When the Si_{Hf}–V_{O} center in ordered Hf0.5Zr0.5O2 (space group No. 7) (alloy with ordered site occupancies, energetically preferred defect structure taken separately for each charge) is calculated with HSE06 (remark: not checked against measurements), the V_rel (q = 0) is 5.1 Å³, the slope of the defect formation energy versus biaxial strain in the (001) plane (tensile positive) for charge state 0 is -53 meV/% and the ∂E_form/∂ε for [100] uniaxial loading with free lateral relaxation, tensile strain positive, charge 0 is -39 meV/%.
We ran PBE0-D3(BJ)/SMD//B3LYP-D4 on the aqueous cleavage of the Si-Si bond of SiH2(SiH3)-SiH3 (a cluster model of silicon) by F⁻ with NH4⁺ (3 further explicit waters, etchant at 1 mol/L, its parts already together, associative path) (remark: this method missed its lab check) and found that its Gibbs free energy of association of the separated reactants into the reactant complex at 25 °C is 28.8 kJ/mol, its ΔG of TS1 for Si-F bond formation at 25 °C with respect to the separate reactants is 67.7 kJ/mol, its Gibbs free energy of the first intermediate (adduct) relative to the separated reactants at 25 °C is 57.2 kJ/mol, its Gibbs energy of the 2nd intermediate with respect to the infinitely separated reactants at 25 °C (bond ruptured, new group attached to the centre) is 110.4 kJ/mol, its G(TS3) − G(separated reactants) at 25 °C for forming the Si–O bond with 2 H transfers is 115.7 kJ/mol and its ΔG(separated reactants → product complex) at 25 °C is -0.1 kJ/mol.
We ran harmonic transition-state theory on rev-vdW-DF2 on the reaction RuO2* → RuO* + O* on Ru(0001) precovered with 3.9 O per nm² (1.02 nm² cell) (remark: this method missed its lab check on clean surfaces' barriers; the layer rearranges into a higher form than its reference, and a lower one may exist) and found that its log10(kf/s⁻¹) at 200 °C is 7.4, its log10(kf/s⁻¹) at 300 °C is 8.3, its log10(kf/s⁻¹) at 400 °C is 9.0 and its base-10 logarithm of the per-site reverse rate constant in s⁻¹ at 300 °C and unit coverages is 9.6.
We ran r²SCAN+rVV10 on Al0.67Sc0.33N (wurtzite), Si content 6.25% of cation sites, compensating cation vacancies 2.08% of cation sites (stress-free, Al28Sc16Si3N48 SQS supercell, one configuration, monodomain) and found that its clamped-ion piezoelectric constant e33 is -0.53 C/m2, its internal-strain term of e33 is 2.93 C/m2 and its C33 (clamped-ion) is 375 GPa.
We ran HSE06 on Au_{Hf} in monoclinic hafnium oxide (total spin moment of 1 μB in the -2 charge state and 0 μB in the -3 charge state) (remark: it has rearranged away from the named sites; the carrier changes its orbital on the way; one vibration describes it poorly; the host also self-traps holes; such barriers missed their lab check, and real ones can be far lower) and found that its activation barrier for capture of a hole at charge -3, Marcus model is 0.38 eV.
When one Cl2 molecule in Si27C18O45H54 model of organosilicate glass (SiCOH) with a methyl-to-silicon ratio of 2:3 (at the bottleneck of one simulation cell, centered 1.81 Å from the nearest atom of the unperturbed glass, shortest guest–host contact Cl···H 2.61 Å) is calculated with r²SCAN+rVV10 (remark: the glass is a bond-switching model; for the intact gas, which may also react with the glass; a lower path may be missing; the top is approximate, as no saddle converged), the hop length d over the migration barrier is 0.9 angstrom, the largest net host-atom displacement for the hop across the barrier is 0.4 angstrom, the hopping barrier for that one jump from its shallower minimum, using coarser settings is 0.79 eV and the diffusion barrier of that individual hop from its more stable site, with coarser settings is 0.80 eV.
We ran RPBE//rev-vdW-DF2 on Co(Me-amd) adsorbed on Al/Co-terminated CoAl(110) (Me-amd: N,N'-dimethylacetamidinate) (remark: the same calculation in rev-vdW-DF2 missed its lab check) and found that its formation energy referenced to solid Co and gas-phase CH4, NH3 and H2 is 5.98 eV.
When the etch step (*Si)SiF3 + HF(g) → *SiH + SiF4(g) (HF breaking the last Si-Si back bond; once the site has reacted with 2 F2) on F-terminated Si(110) (one F per surface Si atom) (1.25 nm² supercell) is calculated with r²SCAN+rVV10, the dipole change Δμ per cell along the outward surface normal (TS minus starting surface) is -0.09 e Å, the Hirshfeld partial charge on the reacting fluorine in the transition state is -0.05 e and the Hirshfeld partial charge on the reacting hydrogen in the transition state is 0.08 e.
When the hcp Ru(0001) / about 7 Å of melt-quenched RuO2 / hcp Ru(0001) junction (the lowest in energy of 3 small samples, listed from the bottom up, close-packed rows parallel) is calculated with PBEsol + Landauer transport (remark: the same calculation in r2SCAN missed its lab check on sharp joins of pure metals; a learned potential made the glass; the film has reacted with the leads; its magnetic state is unsure), the RA is 2.37 fΩ m², the mean reflection coefficient for electrons is 79.9 % and the specific Landauer conductance (per unit area) is 0.3378 ×10¹⁵ S/m².
We ran harmonic transition-state theory on optB88-vdW//rev-vdW-DF2 on the decomposition of surface-bound AlHCl to surface-bound AlH and chlorine adatom on Rh(111) (remark: the same calculation in rev-vdW-DF2 missed its lab check on barriers; the barrier may be far too high, as the path may not begin at the reactant's lowest pose) and found that its base-10 logarithm of the per-site reverse rate constant in s⁻¹ at 300 °C and unit coverages is 10.3.
When Ga2Mg (space group No. 55) (at the r2SCAN equilibrium geometry, lattice constants ordered c < a < b) is calculated with r²SCAN with spin–orbit coupling + Boltzmann transport with a constant mean free path (remark: not checked against measurements), the transverse orbital magnetoresistance Δρ/ρ at Bλ = 100 T nm (averaged over three axes) is 4.7 %, the transverse orbital magnetoresistance Δρ/ρ at Bλ = 1000 T nm (averaged over three axes) is 96 %, the orbital contribution to the longitudinal magnetoresistance at Bλ = 100 T nm, averaged over x, y and z is 1.4 % and the orbital contribution to the longitudinal magnetoresistance at Bλ = 1000 T nm, averaged over x, y and z is 15 %.
We ran LDA on wurtzite-structure AlN containing 4.17 at.% magnesium and 2.08 at.% vanadium relative to total cations (0 GPa, Al45Mg2VN48 quasirandom supercell, single configuration) (remark: the same calculation in r2SCAN+rVV10 missed its lab check) and found that its squared thickness-mode coupling factor k_t² is 8.5 %.
We ran HSE06 (partly with r²SCAN force constants) + T-matrix and Boltzmann transport on Mg_{Ga} in monoclinic gallium oxide (octahedrally coordinated Ga site, q = -1, defect density 1e20 cm⁻³, without phonon-carrier scattering) (remark: the same calculation in r2SCAN missed its lab check on dopants that give free carriers) and found that its mean phonon-defect scattering rate at 1.5 THz (mass perturbation only) is 0.16 ns⁻¹, its mean phonon-defect scattering rate at 2 THz (mass perturbation only) is 0.56 ns⁻¹, its mean phonon-defect scattering rate at 3 THz (mass perturbation only) is 2.4 ns⁻¹, its mean phonon-defect scattering rate at 4 THz (mass perturbation only) is 12 ns⁻¹ and its mean phonon-defect scattering rate at 6 THz (mass perturbation only) is 46 ns⁻¹.
When BNbRu (space group No. 51) (r2SCAN-optimized geometry with lattice parameters b < c < a) is calculated with LAK, the vF (Fermi-surface average) is 3.37 ×10⁵ m/s.
When the gas-phase reaction HfCpCl3 + Si(NH2)4 → Hf(NHSi(NH2)3)Cl3 + CpH (second reactant: a molecular model of an amino group; surface modeled: silicon nitride) is calculated with transition-state theory with Eckart tunneling on PBE0-D3(BJ)//ωB97X-D3(BJ) (remark: not checked against measurements; the pair has a much lower bound form, so the molecule may stay on the site instead; another of the model's groups binds in the highest saddle, which may lie too low), the decadic logarithm of the reaction rate constant in cm³ per molecule per second at 100 °C in the high-pressure limit is -22.2, the decadic logarithm of the reaction rate constant in cm³ per molecule per second at 200 °C in the high-pressure limit is -21.0, the decadic logarithm of the reaction rate constant in cm³ per molecule per second at 300 °C in the high-pressure limit is -20.2 and the decadic logarithm of the reaction rate constant in cm³ per molecule per second at 400 °C in the high-pressure limit is -19.6.
We ran LDA on 7L MoS2 (AbA BcB CaC AbA BcB CaC AbA) (atomic planes listed from the bottom, A/B/C for anions and a/b/c for cations) (remark: not checked against measurements) and found that its atom-averaged electrostatic potential of layer 2 minus that of layer 1 (counting from the bottom) is -68.5 mV, its atom-averaged electrostatic potential of layer 3 minus that of layer 2 (counting from the bottom) is -83.2 mV, its atom-averaged electrostatic potential of layer 4 minus that of layer 3 (counting from the bottom) is -83.1 mV, its atom-averaged electrostatic potential of layer 5 minus that of layer 4 (counting from the bottom) is -83.0 mV, its atom-averaged electrostatic potential of layer 6 minus that of layer 5 (counting from the bottom) is -83.2 mV and its atom-averaged electrostatic potential of layer 7 minus that of layer 6 (counting from the bottom) is -96.4 mV.